scalar-relativistic MP2 run on an isolated pair of neutral Ti and Y atoms, lowest electronic state found, classical scattering by the repulsive part of the potential, by centre-of-mass energy (remark: not checked against measurements; less sure, as one determinant describes the pair poorly; far from CCSD(T), as second order isn't enough) finished: momentum-transport cross section for collisions at 100 eV = 3.97 Å², momentum-transport cross section for collisions at 300 eV = 2.47 Å², momentum-transport cross section for collisions at 1000 eV = 1.30 Å², momentum-transport cross section for collisions at 3000 eV = 0.637 Å²
scalar-relativistic LDA run on an isolated pair of neutral Ru and Rh atoms, lowest electronic state found, classical scattering by the repulsive part of the potential, by centre-of-mass energy (remark: not checked against measurements) finished: momentum-transport cross section for collisions at 100 eV = 4.41 Å², momentum-transport cross section for collisions at 300 eV = 3.00 Å², momentum-transport cross section for collisions at 1000 eV = 1.79 Å², momentum-transport cross section for collisions at 3000 eV = 0.978 Å²
scalar-relativistic r2SCAN run on an isolated pair of neutral Ni and Y atoms, lowest electronic state found, classical scattering by the repulsive part of the potential, by centre-of-mass energy (remark: not checked against measurements) finished: momentum-transport cross section for collisions at 100 eV = 3.65 Å², momentum-transport cross section for collisions at 300 eV = 2.35 Å², momentum-transport cross section for collisions at 1000 eV = 1.36 Å², momentum-transport cross section for collisions at 3000 eV = 0.713 Å²
scalar-relativistic r2SCAN run on an isolated pair of neutral P and Zr atoms, lowest electronic state found, classical scattering by the repulsive part of the potential, by centre-of-mass energy (remark: not checked against measurements) finished: momentum-transport cross section for collisions at 100 eV = 3.89 Å², momentum-transport cross section for collisions at 300 eV = 2.34 Å², momentum-transport cross section for collisions at 1000 eV = 1.12 Å², momentum-transport cross section for collisions at 3000 eV = 0.535 Å²
scalar-relativistic CCSD(T) run on Ca + Kr system (two neutral atoms in free space), lowest state found, classical two-body scattering using the repulsive portion of V(R), COM collision energy (remark: not checked against measurements; less sure, as one determinant describes the pair poorly) finished: momentum-transport cross section for collisions at 100 eV = 4.53 Å², momentum-transport cross section for collisions at 300 eV = 2.56 Å², momentum-transport cross section for collisions at 1000 eV = 1.22 Å²
scalar-relativistic LDA run on H + Pt system (two neutral atoms in free space), lowest state found, classical two-body scattering using the repulsive portion of V(R), COM collision energy (remark: not checked against measurements) finished: momentum-transport cross section for collisions at 100 eV = 1.16 Å², momentum-transport cross section for collisions at 300 eV = 0.592 Å², momentum-transport cross section for collisions at 1000 eV = 0.233 Å², momentum-transport cross section for collisions at 3000 eV = 0.0860 Å²
scalar-relativistic PBE0 run on S + Cu system (two neutral atoms in free space), lowest state found, classical two-body scattering using the repulsive portion of V(R), COM collision energy (remark: not checked against measurements) finished: momentum-transport cross section for collisions at 100 eV = 2.92 Å², momentum-transport cross section for collisions at 300 eV = 1.77 Å², momentum-transport cross section for collisions at 1000 eV = 0.938 Å², momentum-transport cross section for collisions at 3000 eV = 0.442 Å²
scalar-relativistic r2SCAN run on an isolated pair of neutral Ag and Hg atoms, lowest electronic state found, classical scattering by the repulsive part of the potential, by centre-of-mass energy (remark: not checked against measurements) finished: momentum-transport cross section for collisions at 100 eV = 5.76 Å², momentum-transport cross section for collisions at 300 eV = 3.75 Å², momentum-transport cross section for collisions at 1000 eV = 2.15 Å², momentum-transport cross section for collisions at 3000 eV = 1.21 Å²
scalar-relativistic MP2 run on an isolated pair of neutral V and Rh atoms, lowest electronic state found, classical scattering by the repulsive part of the potential, by centre-of-mass energy (remark: not checked against measurements; less sure, as one determinant describes the pair poorly; far from CCSD(T), as second order isn't enough) finished: momentum-transport cross section for collisions at 100 eV = 3.61 Å², momentum-transport cross section for collisions at 300 eV = 2.36 Å², momentum-transport cross section for collisions at 1000 eV = 1.36 Å², momentum-transport cross section for collisions at 3000 eV = 0.705 Å²
scalar-relativistic r2SCAN run on an isolated pair of neutral W and Re atoms, lowest electronic state found, classical scattering by the repulsive part of the potential, by centre-of-mass energy (remark: not checked against measurements) finished: momentum-transport cross section for collisions at 100 eV = 4.97 Å², momentum-transport cross section for collisions at 300 eV = 3.46 Å², momentum-transport cross section for collisions at 1000 eV = 2.13 Å², momentum-transport cross section for collisions at 3000 eV = 1.27 Å²
scalar-relativistic PBE0 run on an isolated pair of neutral S and Ru atoms, lowest electronic state found, classical scattering by the repulsive part of the potential, by centre-of-mass energy (remark: not checked against measurements) finished: momentum-transport cross section for collisions at 100 eV = 3.64 Å², momentum-transport cross section for collisions at 300 eV = 2.32 Å², momentum-transport cross section for collisions at 1000 eV = 1.20 Å², momentum-transport cross section for collisions at 3000 eV = 0.581 Å²
scalar-relativistic CCSD(T) run on Al + Sr system (two neutral atoms in free space), lowest state found, classical two-body scattering using the repulsive portion of V(R), COM collision energy (remark: not checked against measurements) finished: momentum-transport cross section for collisions at 100 eV = 3.98 Å², momentum-transport cross section for collisions at 300 eV = 2.16 Å², momentum-transport cross section for collisions at 1000 eV = 1.03 Å², momentum-transport cross section for collisions at 3000 eV = 0.474 Å²
scalar-relativistic MP2 run on Li + B system (two neutral atoms in free space), lowest state found, classical two-body scattering using the repulsive portion of V(R), COM collision energy (remark: not checked against measurements) finished: momentum-transport cross section for collisions at 100 eV = 0.729 Å², momentum-transport cross section for collisions at 300 eV = 0.302 Å², momentum-transport cross section for collisions at 1000 eV = 0.0867 Å², momentum-transport cross section for collisions at 3000 eV = 0.0209 Å²
scalar-relativistic Hartree-Fock run on an isolated pair of neutral Kr and Hf atoms, lowest electronic state found, classical scattering by the repulsive part of the potential, by centre-of-mass energy (remark: not checked against measurements) finished: momentum-transport cross section for collisions at 100 eV = 5.26 Å², momentum-transport cross section for collisions at 300 eV = 3.23 Å², momentum-transport cross section for collisions at 1000 eV = 1.77 Å², momentum-transport cross section for collisions at 3000 eV = 0.983 Å²
scalar-relativistic PBE0 run on an isolated pair of neutral B and Cs atoms, lowest electronic state found, classical scattering by the repulsive part of the potential, by centre-of-mass energy (remark: not checked against measurements) finished: momentum-transport cross section for collisions at 100 eV = 3.10 Å², momentum-transport cross section for collisions at 300 eV = 1.65 Å²
scalar-relativistic ωB97M-V run on Si + S system (two neutral atoms in free space), lowest state found, classical two-body scattering using the repulsive portion of V(R), COM collision energy (remark: not checked against measurements) finished: momentum-transport cross section for collisions at 100 eV = 2.99 Å², momentum-transport cross section for collisions at 300 eV = 1.59 Å², momentum-transport cross section for collisions at 1000 eV = 0.724 Å², momentum-transport cross section for collisions at 3000 eV = 0.297 Å²
scalar-relativistic MP2 run on Be + Cu system (two neutral atoms in free space), lowest state found, classical two-body scattering using the repulsive portion of V(R), COM collision energy (remark: not checked against measurements) finished: momentum-transport cross section for collisions at 100 eV = 1.70 Å², momentum-transport cross section for collisions at 300 eV = 0.919 Å², momentum-transport cross section for collisions at 1000 eV = 0.385 Å², momentum-transport cross section for collisions at 3000 eV = 0.153 Å²
scalar-relativistic ωB97M-V run on an isolated pair of neutral Rh and Pd atoms, lowest electronic state found, classical scattering by the repulsive part of the potential, by centre-of-mass energy (remark: not checked against measurements) finished: momentum-transport cross section for collisions at 100 eV = 4.76 Å², momentum-transport cross section for collisions at 300 eV = 3.10 Å², momentum-transport cross section for collisions at 1000 eV = 1.82 Å², momentum-transport cross section for collisions at 3000 eV = 1.00 Å²
scalar-relativistic LDA run on He + As system (two neutral atoms in free space), lowest state found, classical two-body scattering using the repulsive portion of V(R), COM collision energy (remark: not checked against measurements) finished: momentum-transport cross section for collisions at 100 eV = 1.36 Å², momentum-transport cross section for collisions at 300 eV = 0.655 Å², momentum-transport cross section for collisions at 1000 eV = 0.246 Å², momentum-transport cross section for collisions at 3000 eV = 0.0892 Å²
scalar-relativistic MP2 run on an isolated pair of neutral In and Os atoms, lowest electronic state found, classical scattering by the repulsive part of the potential, by centre-of-mass energy (remark: not checked against measurements; less sure, as one determinant describes the pair poorly) finished: momentum-transport cross section for collisions at 100 eV = 5.53 Å², momentum-transport cross section for collisions at 300 eV = 3.61 Å²
scalar-relativistic LDA run on Se + Xe system (two neutral atoms in free space), lowest state found, classical two-body scattering using the repulsive portion of V(R), COM collision energy (remark: not checked against measurements) finished: momentum-transport cross section for collisions at 100 eV = 5.29 Å², momentum-transport cross section for collisions at 300 eV = 3.26 Å², momentum-transport cross section for collisions at 1000 eV = 1.78 Å², momentum-transport cross section for collisions at 3000 eV = 0.929 Å²
scalar-relativistic MP2 run on Li + Ca system (two neutral atoms in free space), lowest state found, classical two-body scattering using the repulsive portion of V(R), COM collision energy (remark: not checked against measurements) finished: momentum-transport cross section for collisions at 100 eV = 1.75 Å², momentum-transport cross section for collisions at 300 eV = 0.766 Å², momentum-transport cross section for collisions at 1000 eV = 0.289 Å², momentum-transport cross section for collisions at 3000 eV = 0.0962 Å²
scalar-relativistic r2SCAN run on an isolated pair of neutral F and Pt atoms, lowest electronic state found, classical scattering by the repulsive part of the potential, by centre-of-mass energy (remark: not checked against measurements) finished: momentum-transport cross section for collisions at 100 eV = 3.10 Å², momentum-transport cross section for collisions at 300 eV = 1.92 Å², momentum-transport cross section for collisions at 1000 eV = 1.02 Å², momentum-transport cross section for collisions at 3000 eV = 0.503 Å²
scalar-relativistic MP2 run on As + Os system (two neutral atoms in free space), lowest state found, classical two-body scattering using the repulsive portion of V(R), COM collision energy (remark: not checked against measurements) finished: momentum-transport cross section for collisions at 100 eV = 4.68 Å², momentum-transport cross section for collisions at 300 eV = 3.06 Å², momentum-transport cross section for collisions at 1000 eV = 1.73 Å²